{"formula": "BaSrScNbO6", "sg": "Cm", "case": "(001) in-plane biaxial strain of +1%, no out-of-plane cell relaxation", "xc": "evGW@r2SCAN", "theoretical band gap Eg [eV]": 5.23}
{"formula": "Y2TiNbGe2", "sg": "P-4m2", "xc": "PET-OMat-S (machine-learned potential)", "lowest optical-branch frequency at the BZ center (negative for an imaginary mode) [cm⁻¹]": 103.1}
{"formula": "TiGeO4", "sg": "Cmmm", "xc": "HLE16", "⟨ε∞⟩": 5.792, "direction-averaged n(0)": 2.407}
{"formula": "Ti3Ru", "sg": "Immm", "case": "+1% biaxial strain in the (001) plane", "xc": "HSE06", "near-Fermi-level density of states (DOS, window half-width ≈ 0.2 eV) [states/eV per atom]": 0.738, "Fermi-surface average of vF [10⁵ m/s]": 3.163, "strain energy [meV per atom]": 3.059, "average in-plane stress (tensile positive) [GPa]": 3.068}